Calculated properties

With DFT (PBEsol), we obtain for K2TaNbO6 (P4/mmm) (remark: without LO-TO splitting) a highest-frequency Γ mode without LO–TO splitting of 819 cm^-1.